r2SCAN+U gives ZnCrAsO6 [P42nm] an other spins edge below the valence band top of 0.31 eV and an other spins edge above the conduction band bottom of 1.48 eV.

r²SCAN gives Na2LiCrH6 [Fm-3m] a Neel temperature of 4.6 K, a mean field temperature of 13 K, a Curie Weiss temperature of -48 K, a magnon bandwidth of 3.1 meV and a fastest magnon speed of 1.5 km/s.

r²SCAN predicts that Ca2MgGe2O7 [P-421m] has an electron density of states mass of 0.45 m_e, an effective density of conduction states at 300 K of 7.5e+18 per cm³, a distance to the next conduction band of 1.84 eV, a hole mass of 8.7 m_e, a hole density of states mass of 17 m_e and an effective density of valence states at 300 K of 1.8e+21 per cm³.

r2SCAN with spin–orbit coupling gives Ba2LuAg5S6 [C2/m] a valence spin splitting of 0.00 meV, a valence spin splitting coefficient α of 0.00 eV Å, a conduction spin splitting of 0.00 meV and a conduction spin splitting coefficient α of 0.00 eV Å.